DFT results

Compound & Space group & Case & lab value & Theory & Remark & Surface formation energy [J m-2] \\
\hline
CuPt-ordered Ga$_2$AsSb(11$\bar{2}$0) & - & 8.3 Å film & - & GGA-PBEsol & - & 0.6 \\
Ga$_2$AlPAs$_2$(010) & Imm2 & 17.8 Å film & - & r²SCAN & doubtful: it includes the strain energy of another functional's geometry & 0.7 \\
Pt2SnSi & Pmn21 & (100) surface, 5.4 Å film & - & PET-MAD-S 1.6 (machine-learned potential) & - & 1.3 \\
YCuAs$_2$(100) & P4/nmm & 3.9 Å film & - & GGA-PBE & doubtful: it includes the strain energy of another functional's geometry & 1.0 \\
CuAl & P4/mmm & (110) surface, 10.3 Å film & - & r²SCAN & doubtful: it includes the strain energy of another functional's geometry & 1.3 \\
Mg2ZnO3 & P-3m1 & (10-10) surface, 5.2 Å film & - & PBE+rVV10L & doubtful: it includes the strain energy of another functional's geometry & 2.4 \\
CuAl2-type AgIn$_2$(101) & - & 6.5 Å film & - & PET-MAD-S 1.6 (machine-learned potential) & - & 0.6 \\
stishovite (SiO$_2$) & - & (001) facet, 8.1 Å film & SiO2 (phase not stated): mean surface energy = 0.307 J/m² (silica) & PW91 & doubtful: it includes the strain energy of another functional's geometry & 2.5 \\